Simulation summary

With HISS, we obtain for RhPt3 (Pm-3m) a density of states within about 0.2 eV of the Fermi level of 1.249 states/eV per atom and a mean Fermi velocity of 4.066 10⁵ m/s.

With WC, we obtain for Mg₆NiGa₂ (P-62m, No. 189) (remark: doubtful) a density of states within about 0.2 eV of the Fermi level of 0.365 states/eV per atom.

Calculations on HfZr₄Ag (P4/mmm, No. 123) with PBEsol yield a density of states within about 0.2 eV of the Fermi level of 1.071 states/eV per atom, a shear modulus (Hill average) of 39.88 GPa, a Young's modulus (Hill average) of 106.1 GPa, an elastic constant C11 of 159.9 GPa, an elastic constant C12 of 55.35 GPa and an elastic constant C13 of 92.86 GPa.

With PBEsol, we obtain for Ti₅Pt₃ (P-4m2, No. 115) a density of states within about 0.2 eV of the Fermi level of 0.749 states/eV per atom.

Calculations on WCuAl (Imma, No. 74) with r2SCAN yield a density of states within about 0.2 eV of the Fermi level of 0.281 states/eV per atom.

With LAK, we obtain for NbW4Mo2 (Cm) a density of states within about 0.2 eV of the Fermi level of 0.362 states/eV per atom.

Calculations on Fe5Si (P-62m) with r2SCAN yield a density of states within about 0.2 eV of the Fermi level of 0.903 states/eV per atom, a spin polarisation near the Fermi level of -52.45 % and a largest spin moment on one atom of 2.431 μB.

Calculations on Cd2PtSn (Cmc21) (on the lattice of Mg2PtSn) with LDA yield a density of states within about 0.2 eV of the Fermi level of 0.371 states/eV per atom.

With r2SCAN, we obtain for RuNb₂Cr₂N₅ (Imm2, No. 44) a density of states within about 0.2 eV of the Fermi level of 0.284 states/eV per atom, a spin polarisation near the Fermi level of -8.01 % and a largest spin moment on one atom of 2.652 μB.

With LDA, we obtain for Zr₂MoGe₆ (C222, No. 21) a density of states within about 0.2 eV of the Fermi level of 0.277 states/eV per atom.

With PBEsol+SOC, we obtain for Y₂Pt₅Si₂ (P4/mmm, No. 123) (remark: doubtful) a density of states within about 0.2 eV of the Fermi level of 0.385 states/eV per atom.

Calculations on Hf₆ZnBi₂ (P-62m, No. 189) with r2SCAN+SOC yield a density of states within about 0.2 eV of the Fermi level of 0.431 states/eV per atom.

Calculations on In₂Ga₂SeTe₃ (R3m, No. 160) (biaxial ε_∥ = -2.4%, (0001) plane) with N12 (remark: doubtful) yield a density of states within about 0.2 eV of the Fermi level of 0.346 states/eV per atom.

Calculations on Y₃FeMg₅ (P-62m, No. 189) with HISS (remark: not the ground state) yield a density of states within about 0.2 eV of the Fermi level of 0.674 states/eV per atom, a spin polarisation near the Fermi level of -3.27 % and a largest spin moment on one atom of 3.062 μB.

With PBEsol, we obtain for MnRhCoSi (F-43m) (-1% biaxial strain in the (001) plane) a density of states within about 0.2 eV of the Fermi level of 0.298 states/eV per atom, a mean Fermi velocity of 5.408 10⁵ m/s, a spin polarisation near the Fermi level of 72.17 %, a largest spin moment on one atom of 3.275 μB, a magnetocrystalline anisotropy (positive for an easy axis) of 0.030 meV/atom and a magnetocrystalline anisotropy per volume (positive for an easy axis) of 0.409 MJ/m³.

With HSE06, we obtain for RuCoCuAl (P4mm, No. 99) (remark: doubtful: the run may have ended in a false, metastable or unconverged electronic or spin state) a density of states within about 0.2 eV of the Fermi level of 0.366 states/eV per atom, a spin polarisation near the Fermi level of -46.67 % and a largest spin moment on one atom of 1.765 μB.

With r2SCAN, we obtain for AsS (Fm-3m) (at 4.5 GPa) a density of states within about 0.2 eV of the Fermi level of 0.529 states/eV per atom and a mean Fermi velocity of 12.92 10⁵ m/s.

With GFN1-xTB (tight binding), we obtain for NbTiMoS₆ (P3m1, No. 156) (biaxial ε_∥ = -2%, (0001) plane) (remark: doubtful: it relaxed to a cell whose proportions differ from the given one's by over 8%) a density of states within about 0.2 eV of the Fermi level of 0.659 states/eV per atom, an energy relative to the unstrained cell of 6.973 meV/atom and a mean in-plane stress, positive in tension of -3.723 GPa.

Calculations on Ga₄PAsSb₂ (Cm, No. 8) (+4.5% [001]/[010] shear strain) with PBEsol (remark: doubtful: the k-mesh, or the interpolation on it, may be too coarse) yield a density of states within about 0.2 eV of the Fermi level of 0.035 states/eV per atom.

With TASK, we obtain for Ta₂IrAl₅ (C2/m, No. 12) (under uniaxial strain of +2.4% in the [010] direction) a density of states within about 0.2 eV of the Fermi level of 0.439 states/eV per atom.

With mBEEF, we obtain for Mg2YWO6 (R3) a density of states within about 0.2 eV of the Fermi level of 0.739 states/eV per atom.

With r2SCAN+SOC, we obtain for CoPt₂Cu (P4/mmm, No. 123) a density of states within about 0.2 eV of the Fermi level of 0.681 states/eV per atom, a largest spin moment on one atom of 2.176 μB and a largest orbital moment on one atom, in size of 0.078 μB.

With PBEsol, we obtain for PdZrF6 (I4/m) (on the lattice of CuZrF6) a density of states within about 0.2 eV of the Fermi level of 0.865 states/eV per atom.

Calculations on Ca₂ScPd₄Ge₃ (P-4m2, No. 115) with HSE06 yield a density of states within about 0.2 eV of the Fermi level of 0.342 states/eV per atom.